DFT results

Cl5 O4 Re2 (P$\bar{1}$, no. 2) by r2SCAN+rVV10 → calculated band gap E$_{g}$ 1.26 eV
LaMgIn2 (Cmcm) by DFT-r2SCAN → calculated band gap E$_{g}$ 0.00 eV
Au8 Mg1 Pt2 (C2/m, no. 12) by DFT-r2SCAN → calculated band gap E$_{g}$ 0.00 eV
TaNbGaC (P-6m2) by DFT-r2SCAN → calculated band gap E$_{g}$ 0.00 eV
Cs2 Er2 Pa1 S6 (C2/m, no. 12) by r2SCAN+rVV10 (remark: 4f levels left out) → calculated band gap E$_{g}$ 0.65 eV
pyrochlore Lu2Ti2O7 (Fd-3m) by DFT-HSE06 → calculated band gap E$_{g}$ 4.32 eV
C4H12AgNSe5 (Cc) by DFT-HSE06 → calculated band gap E$_{g}$ 1.95 eV
Bi1 Br2 O2 Sm1 (P4mm, no. 99) by DFT-HSE06 (remark: 4f levels left out) → calculated band gap E$_{g}$ 3.23 eV
Ag1 Na3 Se6 Zr2 (C2/m, no. 12) by DFT-HSE06 → calculated band gap E$_{g}$ 1.74 eV
Gd1 Na3 O8 P2 (P$\bar{1}$, no. 2) by DFT-r2SCAN → calculated band gap E$_{g}$ 4.63 eV
Na1 P2 (C2/m, no. 12) by DFT-HSE06 → calculated band gap E$_{g}$ 1.41 eV
Nb1 O6 V2 (P1, no. 1) by DFT-HSE06 → calculated band gap E$_{g}$ 2.40 eV
Ba2 O16 Zr7 (R$\bar{3}$, no. 148) by DFT-HSE06 → calculated band gap E$_{g}$ 5.43 eV
Cu1 Ge2 O8 Y2 (Cm, no. 8) by DFT-HSE06 → calculated band gap E$_{g}$ 4.03 eV
ordered BaI$_{0.5}$Cl$_{1.5}$ (P$\bar{4}$m2, no. 115) by DFT-HSE06 → calculated band gap E$_{g}$ 5.50 eV
Cd1 Cl6 Rb1 Ru1 (C2, no. 5) by DFT-HSE06 → calculated band gap E$_{g}$ 2.08 eV